First-principles data

Crystal & System & Method & Remark & ⁷¹Ga quadrupolar coupling constant C_Q [MHz] \\
\hline
melt-quenched amorphous InGaZnO4 (quench rate 3 K/ps) & Ga atom (bonded to 4 O; 2.46 Å from the defect) at interstitial H (charge -1; as H on metal; nearest metals Zn at 1.5 Å, Ga at 2.5 Å, Ga at 2.7 Å, In at 2.9 Å and Ga at 3.0 Å) & HSE06 on r2SCAN geometries & such values missed their lab check; a learned potential made the glass; usually not the lowest form at this charge; includes a lasting rearrangement of the glass; the sign means little, as η is near 1 & 30.4 \\